Calculated properties

HSE gives PtGeS$_{4}$ in #12 a theoretical layer band gap of 2.07 eV.